[DFT-PBEsol] cubic MgCd in Pm-3m: ρ = 5.513 g/cc, mean distance to the closest neighbouring atom = 2.991 Å, a-axis length = 3.453 Å, average of the 8 shortest interatomic distances from the Cd site = 2.991 Å
[DFT-PBE] tetragonal Pb₂AlNbO₆ in P4/mmm: ΔE_f = -2.15 eV/atom
[MACE-MPA-0+D3(BJ) (machine-learned potential)] 4H-SnSe₂, (0001) biaxial strain, ε = -4.5%: strain energy per atom = 43.65 meV atom⁻¹, half-trace of the in-plane stress tensor (compression negative) = -6.588 GPa
[DFT-r2SCAN] cubic AgBaLaTeO₆ in F-43m (remark: doubtful): m_e* = 0.44 m0
[rVV10] orthorhombic NbMoS₄ in Pmma, at 2 GPa (remark: doubtful): D(E) averaged from about 0.4 eV below to about 0.4 eV above E_F = 0.465 states/eV per atom
[MACE-MPA-0 (machine-learned potential)] HfZrN in Cmmm, -0.8% biaxial strain in the (100) plane: volume per atom = 15.7 A^3/atom
[DFT-HSE06] trigonal Hf₂S₃Se in P3m1, sheared by +2.25% between the [0001] and [11-20] axes: computed direct band gap = 2.212 eV
[DFT-r2SCAN] cubic Zn₄TeSe₃ in P-43m: hole effective mass (harmonic mean over directions) = 0.258 m0
[rVV10] NaHgB2C2 in P-3m1: computed E_gap = 0.00 eV
[DFT-r2SCAN] SnZnS2, sheet (remark: doubtful): conduction band minimum below the vacuum level = 4.71 eV
[DFT-PBE] B2 RuAl in Pm-3m, under uniaxial strain of -2.4% in the [001] direction: D(E) averaged from about 0.2 eV below to about 0.2 eV above E_F = 0.787 states/eV per atom, average band velocity magnitude at E_F = 5.555 10⁵ m/s, strain energy per atom = 5.920 meV atom⁻¹, uniaxial stress (+ tensile, − compressive) = -5.835 GPa
[DFT-PBEsol] TaWMo2P4 in P3m1: D(E) averaged from about 0.2 eV below to about 0.2 eV above E_F = 0.799 states/eV per atom